- pyrochlore cadmium pyrotantalate, +4.5% biaxial strain in the (110) plane, other dimensions held: SevenNet-l3i5 (machine-learned potential) E_strain 55.80 meV atom⁻¹, direction-averaged in-plane stress σip (positive for tension) 13.66 GPa
- Fe₉Cu₃C₅ in P6̄2m: DFT-PBE mean atomic volume 9 Å³/atom
- Pb₃SnRu₂O₉ in P4/mmm, +4.5% biaxial strain in the (001) plane, other dimensions held: DFT-PBEsol magnetic moment per atom 0.3 μB per atom
- magnesium ferrite in I4₁/amd: DFT-HSE06 largest single-site spin moment (m_max) 4.216 μ_B [lab value: MgFe2O4 (spinel, Fd-3m): ordered moment 2.48 μB (for Fe, Fe3+ on octahedral B site, 14 mol% Mg on A sites, neutron diffraction)]
- alpha-B2O3 in P3121: DFT-PBEsol (remark: without LO-TO splitting) highest phonon wavenumber at q = 0 (without LO–TO splitting) 1452 cm⁻¹
- ZnCd₂Se₂Te in P3m1: PET-OMAD-S (machine-learned potential) heat of formation -0.5 eV/atom
- TiZr₂S₄Se₂ in P3̄m1: PBE+D3(BJ) mean atomic volume 21 Å³/atom
- KBa₄P₃O in I4/mcm: DFT-PBE (remark: without LO-TO splitting) highest phonon wavenumber at q = 0 (without LO–TO splitting) 375 cm⁻¹